PET-MAD-S 1.6 (machine-learned potential) gives a cadmium dopant on a thallium site (CdTl) in ThTl2Au2Te4 (space group C2/m) (site fraction 1/8) a ΔE_sub of 0.63 eV. SevenNet-l3i5 (machine-learned potential) gives Li substituting for Cd in CdSnAsSb (space group R3m) (1 in 7) a ΔE_sub of -0.44 eV. r2SCAN+rVV10 predicts that an indium dopant on a tin site (InSn) (site 1 of 2) in Ni8AgCu4Sn3 (space group Pmmm) (site fraction 1/6) has a ΔE_sub of 0.23 eV. r²SCAN gives a lithium dopant on a vanadium site (Li_{V}) in karelianite (vanadium sesquioxide) (site fraction 1/16) a ΔE_sub of 0.02 eV. GGA-PBEsol gives a titanium dopant on a tantalum site (TiTa) in TaWCo9Cu (space group R3m) (site fraction 1/4) a ΔE_sub of -0.34 eV. GGA-PBEsol predicts that an aluminum dopant on a nickel site (AlNi) in Ni3Si (trinickel silicide) (space group P63/mmc) (site fraction 1/18) has a ΔE_sub of -0.39 eV. MACE-MPA-0 (machine-learned potential) gives an iron dopant on a zirconium site (FeZr) (12-fold site) in Zr5Te4 (space group I4/m) (site fraction 1/15) a ΔE_sub of 1.75 eV. r2SCAN+D3(BJ) gives an antimony dopant on a tellurium site (SbTe) (next to 1 Ti and 2 Zr) in HfZr2TiTe8 (space group P2/m) (site fraction 1/16) a ΔE_sub of 1.35 eV. SevenNet-l3i5+D3(BJ) (machine-learned potential) gives a niobium dopant on a hafnium site (NbHf) (site 2 of 3) in Hf3ZrS7Se (space group Pm) (site fraction 1/6) a ΔE_sub of 2.20 eV. r²SCAN gives an arsenic dopant on a germanium site (AsGe) (next to 2 Ge and 2 Si) in Sn2Ge3Si7 (space group Cm) (site fraction 1/9) (remark: doubtful) a ΔE_sub of 0.52 eV. LDA predicts that a nickel dopant on a platinum site (NiPt) in PtAu (space group R-3m) (site fraction 1/16) (remark: doubtful: it includes the strain energy of another functional's geometry) has a ΔE_sub of 0.29 eV. PET-OMat-S (machine-learned potential) gives a phosphorus dopant on a sulfur site (P_{S}) (site 2 of 8) in TiMo2VS8 (space group P3m1) (site fraction 1/24) (remark: doubtful: it includes the strain energy of another functional's geometry) a ΔE_sub of 1.53 eV. r2SCAN+SOC gives Pd substituting for Zn in Y5Zn2Bi (space group I4/mcm) (1 in 8) (remark: doubtful: it includes the strain energy of another functional's geometry) a ΔE_sub of -1.06 eV. GGA-PBEsol gives a tellurium dopant on a bromine site (TeBr) in Rb2CuAuCl2Br4 (space group I4/mmm) (site fraction 1/12) a ΔE_sub of 1.96 eV. MACE-MPA-0 (machine-learned potential) gives a cobalt dopant on an iron site (CoFe) in LaFeCN (space group P4/nmm) (site fraction 1/8) a ΔE_sub of -0.23 eV. GGA-PBEsol gives a hafnium dopant on an yttrium site (HfY) in double perovskite Ba2YSbO6 (site fraction 1/4) (remark: doubtful) a ΔE_sub of 1.57 eV.